Computed values

## ZrSnSe4 in P2/m
PBE+D3(BJ) results
average volume per atom: 25.0 Å³/atom

## Na3Ta2SbO9 in P-3m1
SevenNet-l3i5 (machine-learned potential) results
formation energy from the elements: -2.28 eV atom⁻¹

## Ti3ZrO8 in Pmm2
PBEsol0 results
calculated largest energy gap near the Fermi level: 5.080 eV
calculated energy gap between occupied and unoccupied states: 5.080 eV

## zinc-blende CuCl in F-43m, (110) surface, 3.8 Å film
DFT-HSE06 results
VBM depth below vacuum: 5.83 eV

## Ti4Al2CN in P-3m1
MACE-MPA-0 (machine-learned potential) results
formation energy from the elements: -0.97 eV atom⁻¹

## rutile nickel(II) fluoride in P42/mnm
DFT-PBEsol results
remark: doubtful
calculated band gap: 0.00 eV
observed: band gap = 9.0 eV

## Na2MnCl4 in Pbam
DFT-r2SCAN results
calculated band gap: 3.10 eV

## fluorite-type AuIn2, (110) face, 7.1 Å film
PET-OMAD-S (machine-learned potential) results
surface energy: 0.69 J/m²

## BeMgO2 in P3m1, (11-20) face, 9.1 Å film
DFT-PBEsol results
calculated band gap: 3.51 eV

## tungsten disulphide in P63/mmc, substitutional Te on the S site, 1 in 16
DFT (LDA) results
calculated largest energy gap near the Fermi level: 0.726 eV
calculated energy gap between occupied and unoccupied states: 0.726 eV
observed: undoped WS2 (P63/mmc): band gap = 1.3 eV (approximate)

## B2 FeCo in Pm-3m, (110) face, 4.0 Å film
DFT-PBEsol results
mean distance to the closest neighbouring atom: 2.347 Å
distance between the top and bottom atomic planes of the slab: 1.994 Å
smallest interatomic separation: 2.347 Å

## Ni12Ge2AlSi in I4/mmm
MACE-MPA-0 (machine-learned potential) results
polycrystalline transverse sound velocity: 3.100 km/s
Debye temperature from elastic wave velocities: 460.9 K

## chalcopyrite copper gallium selenide, (110) face, 8.0 Å film
HSEsol results
conduction band minimum below the vacuum level: 4.00 eV
observed: CuGaSe2 (I-42d): electron affinity = 4 eV

## GeBiSbTe4, 2D sheet
DFT (LDA) results
remark: doubtful
conduction band minimum below the vacuum level: 4.93 eV

## lithium thiogermanate in Cmcm
DFT-PBE results
average high-frequency dielectric constant: 4.435
n_avg (long-wavelength limit, mean over directions): 2.106

## zinc-blende cadmium(II) oxide, (110) face, 10.8 Å film
PBE+SOC results
remark: doubtful: it includes the strain energy of another functional's geometry
surface energy: 0.88 J/m²
observed: CdO (Fm-3m): mean surface energy = 0.5 J/m² (rough surface enthalpy from heat of dissolution of powder, heat of solution calorimetry)